compound & system & method & remark & result \\
\hline
gas-phase protolysis Rh(C2H4)2(acac) + HCl → Rh(C2H4)2Cl + Hacac & Hacac: acetylacetone (enol), acac: acetylacetonate & ωB97M-V//ωB97X-D3(BJ) & this method missed its lab check on activation energies; the saddle lies below the separated products & ΔH‡ (298 K, singlet path, vs. separated reactants) 22.5 kJ/mol \\
gas-phase reaction Ir(MeCp)(cod) → IrH(cod) + cyclo[C(CH2)CHCHCHCH] & cod: 1,5-cyclooctadiene & RPBE//PBE0-D3(BJ) & the same calculation in ωB97M-V missed its lab check on main-group barriers & ΔH‡(298 K), single step 287.3 kJ/mol \\
gas-phase reaction Ir(hfac)(C2H4)2 + H2 → IrH(C2H4)2 + Hhfac & hfac: hexafluoroacetylacetonato & ωB97M(2)//PBE0-D3(BJ) & not checked against measurements; the saddle lies below the separated products; oxidative addition wasn't searched & one-step activation enthalpy at 298 K relative to the separated reactants 113.4 kJ/mol \\
gas-phase reaction SiMe2(OMe)2 + HF → SiMe2F(OMe) + MeOH & - & r2SCAN-D4//PBE0-D3(BJ) & not checked against measurements; the barrier from the reactants' complex may be much higher & one-step activation enthalpy at 298 K relative to the separated reactants 43.9 kJ/mol \\